Calculated properties

wurtzite GaN (P6<sub>3</sub>mc), As<sub>N</sub>–Mn<sub>Ga</sub> complex, charge +2, spin 1, about C3v symmetry, nucleus: Ga with 4 N at 1.93 to 1.95 Å, 5.82 Å from the atom with the most spin, mean of 6 alike by r²SCAN on HSE06 geometries (remark: the isotropic part lacks core polarization; in a test radical the isotropic part was over 25% off the all-electron value) => ⁶⁹Ga isotropic hyperfine coupling 2.41 MHz, Ga-69 dipolar hyperfine constant A<sub>dip</sub> (A∥ = A<sub>iso</sub> + 2A_dip) 0.16 MHz
clean Ag(111), ordered monolayer of the amine C4H11N (R-NH2 → RNH2*, R = butyl) by BEEF-vdW on rev-vdW-DF2 geometries (remark: this kind of calculation missed its lab check; at one density or more, not every molecule is bonded to the surface) => packing density with the lowest energy per molecule among 3.97, 4.63 and 5.56 5.56 molecules/nm²
wurtzite AlN (P6<sub>3</sub>mc), Ti<sub>Al</sub>–H<sub>i</sub> complex, q = -1, S = 1/2, approximate Cs symmetry by DD-PBE0 on HSE06 geometries => summed spin population Σρ(Al) 0.04 electrons, summed spin population Σρ(H) 0.04 electrons, summed spin population Σρ(N) 0.08 electrons, summed spin population Σρ(Ti) 0.84 electrons
amorphous ternary oxide containing indium and zinc in a mole ratio of 1 to 5, Zn atom (with a share of the trapped electrons; neighbours O at 1.93, 1.99 and 2.00 Å; nearest metal Zn at 2.43 Å; 2.31 Å from the defect) at interstitial H (charge -1; as a hydroxyl; nearest metals Zn at 2.0 Å, Zn at 2.3 Å, Zn at 2.5 Å, Zn at 2.5 Å and Zn at 2.8 Å) by r²SCAN (remark: a learned potential made the glass; it may ionize in a larger cell; metals trap two of the electrons, and in HSE06 such forms are almost never as stable as charge +1) => change in atomic-sphere s occupancy Δn<sub>s</sub> (same atom, with the defect minus without) 0.06
amorphous In-Ga-Zn oxide (In:Ga:Zn = 1:2:1), O atom (neighbours Ga at 1.86 Å (which has 4 O), Ga at 1.92 Å (3 O), Ga at 1.93 Å (4 O); 2.87 Å from the defect) at an O vacancy holding one H (charge 0; as H on metal; the missing O was bonded to 1 In and 2 Ga; nearest metals Ga at 1.8 Å, Ga at 2.3 Å, Ga at 3.1 Å, In at 3.4 Å and Ga at 3.5 Å) by r²SCAN (remark: not checked against measurements; a learned potential made the glass; this form is never the stable one in HSE06) => contact hyperfine parameter for O-17 -69.9 MHz, ¹⁷O HFC tensor principal value of least magnitude -59.8 MHz, ¹⁷O HFC tensor principal value of intermediate magnitude -60.0 MHz, ¹⁷O HFC tensor principal value of greatest magnitude -89.8 MHz
pristine (0001) face of the α polymorph of Al<sub>2</sub>O<sub>3</sub>, ordered monolayer of the carboxylic acid C19H38O2 (R-COOH → RCOO* + H*, R = octadecyl, H* on a surface anion) by optB88-vdW on rev-vdW-DF2 geometries (remark: not checked against measurements; a small difference, which magnifies errors) => energy change per molecule added on taking the packing density from 2.56 to 3.41 per nm² (negative if energy is released) -5.0 eV
single Co impurity atom in densified SiO<sub>2</sub> glass, lowest-energy site per supercell, averaged over supercells by DD-PBE0 on r²SCAN geometries (remark: not checked against measurements; the glass is a bond-switching model; charge or spin leaves the guest in some cells; an electronic state is unsure) => (3+/2+) triple donor level above the valence band 0.07 eV
the reaction MoCl5* → MoCl4* + Cl* on Mo(321) precovered with 7.2 Cl per nm², 1.11 nm² cell by harmonic transition-state theory on optB88-vdW//rev-vdW-DF2 (remark: the same calculation in rev-vdW-DF2 missed its lab check on clean surfaces' barriers; the barrier may be too high, as the path starts above the reactants' lowest state; the layer rearranges into a higher form than its reference, and a lower one may exist; any barrier to entering the layer is left out; no saddle was found on the path) => log10(reaction probability per collision from the gas) at 300 °C, site blocking by the layer ignored 0.0
amorphous ternary oxide containing indium and zinc in a mole ratio of 2 to 1, O atom (neighbours Zn at 2.00 Å (which has 4 O), In at 2.08 Å (3 O), In at 2.10 Å (4 O); 3.73 Å from the defect) at an O vacancy holding one H (charge 0; as H on metal; the missing O was bonded to 2 In and 2 Zn; nearest metals Zn at 1.8 Å, Zn at 2.1 Å, In at 2.5 Å, In at 2.8 Å and In at 3.1 Å) by HSE06 on r²SCAN geometries (remark: a learned potential made the glass; it may ionize in a larger cell; this form is never the stable one in HSE06) => local s spin magnetization inside the PAW sphere 0.009 electrons, p-projected spin density integrated over the atomic PAW sphere 0.079 electrons
IrCl3 adsorbed on Ir(111) precovered with 15.5 Zn per nm², 1.03 nm² cell by r²SCAN+rVV10//rev-vdW-DF2 (remark: the same calculation in rev-vdW-DF2 missed its lab check on clean surfaces; it may split as it lands) => E<sub>ads</sub> (negative if bound) -4.14 eV, change in E<sub>ads</sub> with respect to the pristine surface (positive = less strongly bound) 0.85 eV
hydroxylated monoclinic ZrO2(-111), with 4.5 bridging OH per nm², surface Zr atom (bonded to 6 O, and to F of the adsorbate; 1.6 Å below the adsorbate-free surface's top heavy atom) beside intact adsorbed BF3, coverage 0.75 per nm² by HSE06 ΔSCF on r²SCAN+rVV10 geometries (remark: its lab check passed, but had no case like this; its calibration, in a metal, may not carry over; a bond of the surface opens; less sure for a transition metal in a compound) => Zr 3d5/2 core-level binding energy (CLBE, from the surface's pre-adsorption vacuum level, aligned to one measured peak) 186.40 eV
SiN(CH<sub>3</sub>)<sub>2</sub>* + H* → HN(CH<sub>3</sub>)<sub>2</sub>* + Si* step on the Co/Si-terminated (110) facet of CoSi<sub>2</sub> by harmonic transition-state theory on optB88-vdW//rev-vdW-DF2 (remark: the same calculation in rev-vdW-DF2 missed its lab check on barriers; the saddle is only one stage's, and another may be higher; DFT didn't follow the whole path) => log10 k<sub>fwd</sub> (s⁻¹ per site, unit coverages) at 200 °C -0.3, log10 k<sub>fwd</sub> (s⁻¹ per site, unit coverages) at 300 °C 2.1, log10 k<sub>fwd</sub> (s⁻¹ per site, unit coverages) at 400 °C 3.7, log10 of the backward rate constant in site⁻¹ s⁻¹ at 300 °C and unit coverages 6.1
hexagonal La2O3 (P-3m1), Al on La's site next to interstitial O, charge +1, spin 1/2, about C1 symmetry, nucleus: La with 7 O at 2.34 to 2.72 Å, 4.79 Å from the atom with the most spin by PBEsol on HSE06 geometries => site spin magnetisation (Voronoi-cell integration) 0.007 electrons
amorphous In-Ga oxide (In:Ga = 3:1), nearest metal to an H on metal at an O vacancy holding two H (charge 0) by r²SCAN (remark: such values missed their lab check, which had only other elements; a learned potential made the glass) => average absolute ¹¹⁵In quadrupole coupling constant C_Q over 7 sites occupied by In 183 MHz, smallest absolute ¹¹⁵In quadrupole coupling constant C_Q among 7 sites where the atom is In 76 MHz, unsigned quadrupolar coupling C_Q of the ¹¹⁵In nucleus, greatest value among 7 sites where the species is In 241 MHz, ¹¹⁵In C_Q magnitude std. dev. (1σ, 7 In sites) 57 MHz
amorphous ternary oxide containing indium and gallium in a mole ratio of 2 to 1, Ga atom (bonded to 4 O; 3.19 Å from the defect) at an O vacancy holding one H (charge +1; as H on metal; the missing O was bonded to 1 In and 2 Ga; nearest metals In at 1.6 Å, Ga at 1.9 Å, Ga at 3.2 Å, In at 3.2 Å and Ga at 3.3 Å) by r²SCAN (remark: such values missed their lab check; a learned potential made the glass; includes a lasting rearrangement of the glass) => ⁷¹Ga quadrupole coupling constant (C_Q) -20.9 MHz, η<sub>Q</sub> 0.68
free-standing (111) slab of polar orthorhombic (Pca21) ZrO<sub>2</sub> with 6 cation layers, polar axis c, OH⁻ and H⁺ added on the positive and negative faces (1 × each), co-doped 2 La for Zr and 1 O vacancy per 46 Å² cell, dopants in the middle layers by r²SCAN+rVV10 (remark: not checked against measurements; the doped film is only metastable) => mean doping-induced bond-vector change in cation layer 1 from the positive polar face 0.06 Å, mean doping-induced bond-vector change in cation layer 2 from the positive polar face 0.18 Å, mean doping-induced bond-vector change in cation layer 3 from the positive polar face 0.49 Å, mean doping-induced bond-vector change in cation layer 4 from the positive polar face 0.46 Å, mean doping-induced bond-vector change in cation layer 5 from the positive polar face 0.11 Å, mean doping-induced bond-vector change in cation layer 6 from the positive polar face 0.03 Å
an O vacancy with 2 N in place of 2 O beside it near the interface of orthorhombic HfO2(100) on amorphous SiO2, 0.7 Å into the orthorhombic HfO2 from interface 1 by TASK (remark: one site in one model; involves a charge at which two N have bonded as N2 or its anion; the defect moves or rebonds away from this site; includes a wider rearrangement of the stack; the same calculation in HSE06 missed its lab check) => E(+4/+3) − E<sub>v</sub>, orthorhombic HfO<sub>2</sub> 1.82 eV, E(+3/0) − E<sub>v</sub>, orthorhombic HfO<sub>2</sub> 2.98 eV
(100) silicon with a 2×1 dimer reconstruction and every dimer atom singly H-terminated, etch step (*Si)2(*SiH)Si• + F2(g) → (*Si)2(*SiH)SiF + F(g) (the dangling bond taking F from F2), cell area 1.18 nm² by HSE06-D3(BJ)//r²SCAN+rVV10 with a ωB97M-V cluster correction (remark: not checked against measurements; other bonds change too) => reaction energy ΔE<sub>r</sub> (free reactants → free products) -4.35 eV, reaction energy ΔE<sub>r</sub> (free reactants to adsorbed products, desorption excluded) -8.29 eV, desorption energy of the gas-phase product 3.94 eV
Cl at the Σ13 (31-40)[0001] symmetric tilt grain boundary in hcp Ru, one solute atom per 0.83 nm² by GGA-PBEsol (remark: the same calculation in r2SCAN missed its lab check) => E<sub>seg</sub> at the most favorable segregation site, relative to a substitutional site in bulk Ru (negative if bound) -1.86 eV
bixbyite In<sub>2</sub>O<sub>3</sub> (Ia-3), Zr<sub>In</sub>–O<sub>i</sub> complex, charge -1, C1 symmetry, local vibrational mode: the 2nd highest of 5 by r²SCAN (remark: its lab check passed, but had no case like this) => harmonic frequency ω 685 cm^-1, harmonic vibrational frequency (80-site supercell, single k-point) 709 cm^-1, harmonic LVM frequency with the defect's ¹⁶O replaced by ¹⁸O 681 cm^-1
oxidative addition reaction Pt(CH<sub>3</sub>)<sub>2</sub> + SiHCl<sub>3</sub> → PtH(SiCl<sub>3</sub>)(CH<sub>3</sub>)<sub>2</sub> in the gas phase by transition-state theory with Eckart tunneling on PW6B95-D3(BJ)//ωB97X-D3(BJ) (remark: the same calculation in ωB97M-V missed its lab check on rates; in ωB97M-V at 300 °C it's limited by collisions, so only an upper bound; overstated, as the saddle lies below the reactants; may be far slower at low pressure) => log₁₀ of the second-order rate constant (cm³ molecule⁻¹ s⁻¹) in the infinite-pressure limit at 100 °C -9.6, log₁₀ of the second-order rate constant (cm³ molecule⁻¹ s⁻¹) in the infinite-pressure limit at 200 °C -9.6, log₁₀ of the second-order rate constant (cm³ molecule⁻¹ s⁻¹) in the infinite-pressure limit at 300 °C -9.5, log₁₀ of the second-order rate constant (cm³ molecule⁻¹ s⁻¹) in the infinite-pressure limit at 400 °C -9.5
reaction HfH(cyclo[CCHCHCHCH])Cp(NH)Cl* → HfH(cyclo[CCHCHCHCH])CpCl* + NH* on Hf/N-terminated HfN(100) by harmonic transition-state theory on RPBE//rev-vdW-DF2 (remark: the barrier may be too low, as DFT didn't follow the whole path) => log10(k<sub>1</sub>/s⁻¹), forward step, T = 200 °C -10.4, log10(k<sub>1</sub>/s⁻¹), forward step, T = 300 °C -6.4, log10(k<sub>1</sub>/s⁻¹), forward step, T = 400 °C -3.5, log10 of the backward rate constant in site⁻¹ s⁻¹ at 300 °C and unit coverages 4.8
Si vacancy with added 2 H near the interface of Si<sub>4</sub>O<sub>5</sub>N<sub>2</sub> on Si(001), in the silicon, 3.4 Å away from interface 1 by HSE (remark: one site in one model) => total spin moment in charge state -2 0.00 μB
gas-phase addition Mo((CH3)3CN)2Cl2 + BCl3 → Mo(BCl2NC(CH3)3)((CH3)3CN)Cl3 by transition-state theory with Eckart tunneling on ωB97M-V//ωB97X-D3(BJ) (remark: not checked against measurements; may be far slower at low pressure) => log₁₀ of the second-order rate constant (cm³ molecule⁻¹ s⁻¹) in the infinite-pressure limit at 100 °C -18.7, log₁₀ of the second-order rate constant (cm³ molecule⁻¹ s⁻¹) in the infinite-pressure limit at 200 °C -18.2, log₁₀ of the second-order rate constant (cm³ molecule⁻¹ s⁻¹) in the infinite-pressure limit at 300 °C -17.8, log₁₀ of the second-order rate constant (cm³ molecule⁻¹ s⁻¹) in the infinite-pressure limit at 400 °C -17.5